We ran DFT (r2SCAN) on SrAu2Ga2 [I4/mmm] and found that its total magnetic moment per atom is 0.00 μB per atom.

When YFe$_4$Al$_4$Si$_4$ [#139] is calculated with DFT (r2SCAN), the total magnetic moment per atom is 0.00 μB per atom.

We ran DFT (PBE) on Nd$_3$Ni$_2$CuGa$_3$ [#189] (remark: 4f moments left out) and found that its total magnetic moment per atom is 0.00 μB per atom.

When K$_2$SeS$_2$ [#4] is calculated with DFT (r2SCAN), the total magnetic moment per atom is 0.00 μB per atom.

We ran r2SCAN+U on Ba$_2$CrTcO$_6$ [#225] and found that its total magnetic moment per atom is 0.10 μB per atom.

We ran DFT (PBE) on P$_2$O$_3$ [#11] and found that its total magnetic moment per atom is 0.00 μB per atom.

We ran r2SCAN+rVV10 on In$_3$SbSeS$_2$ [#25] and found that its total magnetic moment per atom is 0.00 μB per atom.

We ran r2SCAN+U on LiMo$_4$O$_8$ [#3] and found that its total magnetic moment per atom is 0.08 μB per atom.